Simulation summary

Q: What does optB88-vdW//rev-vdW-DF2 give for the dissociation of adsorbed MoF2 into adsorbed MoF and F on Mo(110) (remark: this method puts whole depositions too far uphill)?
A: The reaction energy for separately adsorbed reactants and products is 0.30 eV.

Task: estimate the PBE0-D3(BJ) on r²SCAN+rVV10 geometries result for the reaction Si-N + H2O → Si-OH + H-N of one molecule with one Si-N bond in amorphous SiOCN with 11 at.% H (Si40O40N18C10H14 model) (single site selected for a low product, r(Si–N) = 1.75 Å, 2 O + 2 N on the attacked Si, 3 Si on the leaving N, angles to the bond 125°/126°) (remark: the same calculation in r2SCAN+rVV10 missed its lab check on reaction energies; the glass is a bond-switching model).
Answer: Δ_rE relative to the infinitely separated molecule and glass, negative if exoergic -1.47 eV

Q: What does HSE06-D3(BJ)//r²SCAN+rVV10 give for the reaction O-H* + HfCl4 → O-HfCl3* + HCl at a full inhibitor layer of trimethoxy(propyl)silane (bound by Si(nPr)(OMe)3 + H* → SiC5H13O2* + CH4O; 2.0 per nm²), less one molecule per cell, on amorphous TiO2 film surface with an areal OH density of 4.1/nm² (1.46 nm² periodic slab model) (remark: not checked against measurements; one patch of a glass that a learned potential made)?
A: The ΔE, separated reactants → adsorbed products is -1.45 eV and the overall reaction energy, separated reactants to separated products is -0.90 eV.

Task: estimate the r²SCAN+rVV10//rev-vdW-DF2 result for HF* dissociation into F* and H* on O-covered Rh(111) (11.9 O atoms nm⁻²) (periodic surface cell of 1.01 square nanometres) (remark: not checked against measurements; the slab's lower magnetic state isn't used).
Answer: reaction energy for separately adsorbed reactants and products 0.58 eV

Q: What does rev-vdW-DF2 give for ring cleavage of surface-bound cyclo[C(O)CCHCHCH] to give the open-chain species CHCHCHCCO* on Cu(111) (remark: not checked against measurements)?
A: The reaction energy for separately adsorbed reactants and products is 0.61 eV.

Task: estimate the optB88-vdW//rev-vdW-DF2 result for cleavage of a bond to H in SiHN(C(CH3)(NCH3))(CH3)* forming SiN(C(CH3)(NCH3))(CH3)* and H* on nickel (111) (remark: not checked against measurements).
Answer: reaction energy for separately adsorbed reactants and products -0.28 eV

Q: What does optB88-vdW//rev-vdW-DF2 give for decomposition of surface-bound CH to atomic C and H on the aluminum-terminated (110) facet of Al3Ti (remark: not checked against measurements)?
A: The reaction energy for separately adsorbed reactants and products is 0.74 eV.

Task: estimate the r²SCAN on r²SCAN+rVV10 geometries result for the reaction Ca-O + H2O → Ca-OH + H-O of one molecule with one Ca-O bond in vitreous CaMgSi2O6 (at one 2.24 Å bond picked for a low transition state, with the attacked Ca bonded to 5 O, and the leaving O to 1 Si, 1 Mg and 1 Ca at angles of 99° and 107° to the bond) (remark: the same calculation in r2SCAN+rVV10 missed its lab check on reaction energies; a learned potential made the glass; other bonds change too; the search is unsure in glasses with a metal; the attacked bond doesn't fully break).
Answer: Δ_rE relative to the infinitely separated molecule and glass, negative if exoergic -0.77 eV

Task: estimate the optB88-vdW//r²SCAN+rVV10 result for the reaction [C2H5O]* + MoO2Cl2 → Cl* + [C2H5O]MoO2Cl at a full inhibitor layer of ethanol (bound by EtOH → C2H5O* + ½ H2; 5.4 per nm²) on pristine Co(0001) (1.47 nm² periodic slab model) (remark: not checked against measurements; the separated products may be too high).
Answer: overall reaction energy, separated reactants to separated products -0.13 eV

Task: estimate the RPBE//rev-vdW-DF2 result for the reaction H2O* + I* → HI* + OH* on Si-terminated MnP-type RhSi(011) (axes b < a < c) (remark: not checked against measurements).
Answer: reaction energy for separately adsorbed reactants and products 0.26 eV

Task: estimate the r²SCAN+rVV10//rev-vdW-DF2 result for the SiFN(CH3)2* fragmentation step giving N(CH3)2* + SiF* on a NiSi(111) slab with an Ni/Si mixed termination (remark: not checked against measurements; the surface itself rearranges).
Answer: reaction energy for separately adsorbed reactants and products -0.19 eV

Task: estimate the RPBE//rev-vdW-DF2 result for the reaction Ru(CH3NC(CH3)NCH2)* → Ru* + CH3NC(CH3)NCH2* on Ru/Si-terminated CsCl-type RuSi(110) (remark: this method puts whole depositions too far uphill).
Answer: reaction energy for separately adsorbed reactants and products 0.44 eV

Q: What does rev-vdW-DF2 give for NH2* + O* -> NH* + OH* on Al/Co-terminated CoAl (110) (remark: not checked against measurements)?
A: The reaction energy for separately adsorbed reactants and products is 0.02 eV.

Q: What does RPBE//r²SCAN+rVV10 give for the reaction GeH2(g) → GeH2* (addition to dangling bonds; the Ge atom bridges the two sites) at the two atoms of one dimer (bare Si and bare Si) on otherwise Cl-terminated Si(001)-(2×1) (computational cell spanning 2.36 nm^2) (remark: not checked against measurements)?
A: The product energy relative to the isolated reactants is -2.43 eV.

Task: estimate the HSE06-D3(BJ)//r²SCAN+rVV10 result for the reaction O-H* + Hf(NMe2)4 → O-Hf(NMe2)3* + HNMe2 (Hf(NMe2)4 = tetrakis(dimethylamido)hafnium) at a full inhibitor layer of ethanol (bound by EtOH + OH* → C2H5O* + H2O; 4.7 per nm²), less one molecule per cell, on amorphous Ta2O5 film surface with an areal OH density of 4.7/nm² (1.27 nm² periodic slab model) (remark: not checked against measurements; one patch of a glass that a learned potential made; the slab has a lower form).
Answer: ΔE, separated reactants → adsorbed products -2.02 eV and overall reaction energy, separated reactants to separated products -1.88 eV

Q: What does RPBE//rev-vdW-DF2 give for the decomposition of Mo(OH)* into MoO* and H* over the Mo/Si-terminated (110) facet of MoSi2 in its tetragonal phase (remark: this method puts whole depositions too far uphill)?
A: The reaction energy for separately adsorbed reactants and products is 0.33 eV.

Task: estimate the optB88-vdW//rev-vdW-DF2 result for Ru(C2H5)(CO)(a) → Ru(C2H5)(a) + CO(a) on the ruthenium (10-15) surface (remark: this method puts whole depositions too far uphill).
Answer: reaction energy for separately adsorbed reactants and products -0.17 eV

Q: What does rev-vdW-DF2 give for the step in which adsorbed WCl6 and adsorbed SiI3 react to give adsorbed WCl5 and adsorbed SiClI3 on Si-terminated tetragonal WSi2(112) (remark: this method puts whole depositions too far uphill; an adsorbate has partly split)?
A: The reaction energy for separately adsorbed reactants and products is -0.42 eV.

Task: estimate the rev-vdW-DF2 result for the reaction CNH2* → NH2* + C* on N-terminated ε-TaN(10-11) (remark: not checked against measurements).
Answer: reaction energy for separately adsorbed reactants and products -0.63 eV

Task: estimate the optB88-vdW//r²SCAN+rVV10 result for the reaction N-H* + MoCl5 → N-MoCl4* + HCl at a full inhibitor layer of dichlorodimethylsilane (bound by SiMe2Cl2 + H* → SiC2H6Cl* + HCl; 2.6 per nm²) on amorphous Si3N4 film surface with NH2 and NH site densities of 4.3 and 4.3 nm⁻², respectively (1.16 nm² periodic slab model) (remark: not checked against measurements; its edge-sharing tetrahedra may be unusually reactive; one patch of a glass that a learned potential made; the slab has a lower form).
Answer: overall reaction energy, separated reactants to separated products -0.15 eV

Q: What does optB88-vdW//r²SCAN+rVV10 give for the reaction [C2H5O]* + HfCl4 → Cl* + [C2H5O]HfCl3 at a full inhibitor layer of ethanol (bound by EtOH → C2H5O* + ½ H2; 6.7 per nm²), less one molecule per cell, on clean (100)-oriented TiN surface (1.78 nm² periodic slab model) (remark: not checked against measurements)?
A: The overall reaction energy, separated reactants to separated products is 0.26 eV.

Task: estimate the rev-vdW-DF2//r²SCAN+rVV10 result for the reaction C2H3O2* + NH3 → AcOH + NH2* at a full inhibitor layer of acetic acid (bound by AcOH + OH* → C2H3O2* + H2O; 3.4 per nm²) on amorphous SiO2 with 4.1 OH per nm² (1.45 nm² cell) (remark: r2SCAN+rVV10 missed its lab check on layers' densities and losses; one patch of a glass that a learned potential made; the slab has a lower form).
Answer: ΔE, separated reactants → adsorbed products -0.10 eV, overall reaction energy, separated reactants to separated products 0.46 eV and product desorption energy 0.56 eV

Q: What does r²SCAN+rVV10//rev-vdW-DF2 give for SiH3CH3* dissociation into SiH2CH3* + H* on ScSi(010) (Sc/Si termination, c < a < b setting) (remark: not checked against measurements; the program warned about an electronic state)?
A: The reaction energy for separately adsorbed reactants and products is -0.18 eV.

Q: What does rev-vdW-DF2//r²SCAN+rVV10 give for the reaction BuSH → SBu* + H* (by S-H scission; BuSH = butanethiol) on disordered RuO2 on Ru(0001) with an OH density of 3.8 nm⁻² (ruthenium native-oxide model) (1.57 nm² periodic slab model) (remark: not checked against measurements; its electronic state is in doubt; one patch of a glass that a learned potential made)?
A: The ΔE, separated reactants → adsorbed products is -1.35 eV.

Q: What does RPBE//rev-vdW-DF2 give for the reaction Al(Me-amd)(C2H5)* → Al(Me-amd)* + C2H5* on Al-terminated RuAl(100) (Me-amd: N,N'-dimethylacetamidinate) (remark: this method puts whole depositions too far uphill)?
A: The reaction energy for separately adsorbed reactants and products is 0.37 eV.

Task: estimate the rev-vdW-DF2//r²SCAN+rVV10 result for the etch step *NiF + *F → NiF2(g) (the Ni is an adatom, and takes F from the terrace) on NiAl(110) with 9.7 F per nm² on the terrace (in-plane supercell area: 0.92 nm2) (remark: not checked against measurements).
Answer: E_rxn to the adsorbed product (lowest-energy configuration found) 0.02 eV

Q: What does RPBE//rev-vdW-DF2 give for the surface reaction CNH_ads → NH_ads + C_ads at the Co/Si-terminated (100) surface of CoSi (remark: not checked against measurements; the surface itself rearranges)?
A: The reaction energy for separately adsorbed reactants and products is 1.34 eV.

Q: What does optB88-vdW//rev-vdW-DF2 give for bond scission in adsorbed CNH yielding CN* + H* on the Si/Ti-terminated (131) plane of the C54 polymorph of TiSi2 (Miller indices for a < b < c) (remark: not checked against measurements)?
A: The reaction energy for separately adsorbed reactants and products is 0.07 eV.

Q: What does RPBE//rev-vdW-DF2 give for the reaction CH2CHCHCH2* → CH2CHCHCH* + H* on Al-terminated θ-CuAl2(001) (remark: not checked against measurements)?
A: The reaction energy for separately adsorbed reactants and products is 0.45 eV.

Q: What does HSE06-D3(BJ)//r²SCAN+rVV10 give for the reaction NH3(g) + H* → NH2* + H2(g) (exchange with a surface group; the two bonds swap partners) at a surface C atom at a step's edge on H-covered 4H-SiC(0001) with bilayer steps (2.62 nm² cell) (remark: not checked against measurements)?
A: The reaction energy ΔE, separated reactants → separated products is 1.48 eV.

Task: estimate the rev-vdW-DF2 result for the reaction IrF6* + H* → IrF5* + HF* on Si-terminated IrSi(011) (axes b < a < c) (remark: this method puts whole depositions too far uphill).
Answer: reaction energy for separately adsorbed reactants and products -1.00 eV

Q: What does optB88-vdW//rev-vdW-DF2 give for the Co(CH2CHCH2)(CO)* fragmentation step giving Co(CO)* + CH2CHCH2* on a CoSi2(110) slab with an Co/Si mixed termination (remark: this method puts whole depositions too far uphill)?
A: The reaction energy for separately adsorbed reactants and products is -1.18 eV.